First-principles data

r2SCAN+rVV10 run on Zn2SiO4 (space group I-42d), neutral Si vacancy, 28-atom cell, from the pure elements finished: defect formation energy = 14.7 eV
MS2 run on Ge5SiN8 (space group Pm), neutral interstitial copper atom, 28-atom supercell, referenced to the pure elements (remark: doubtful: it includes the strain energy of another functional's geometry) finished: defect formation energy = 3.6 eV